DFT results

According to B3LYP-D4/C-PCM with 12 explicit outer waters, aqueous [Bi(C2H8NO)(OH)(H2O)5]³⁺ (pentagonal bipyramidal, singlet, ligand bound by 1 alcohol OH, protonated at amine N and coordinated alcohol O; ligand, in any protonation state: ethanolamine) has a mean bond length from Bi to the ligand's alcohol OH of 2.499 Å, a d_avg(Bi–OH) of 2.166 Å, a mean Bi–O(aqua) distance of 2.603 Å, a number of H-bonds donated by the solute to the outer waters of 12 and a number of H-bonds accepted from outer-shell waters of 4.